Calculated properties

According to PBEsol, TiSiO4 [I-4, #82] has a theoretical band gap Eg of 4.10 eV.
At the PBEsol level, zinc gallium selenide (ZnGa2Se4) [P-42m, #111] shows a theoretical band gap Eg of 1.20 eV. Experiment gives ZnGa2Se4 (phase not stated) a band gap of 2.2 eV (298 K, approximate).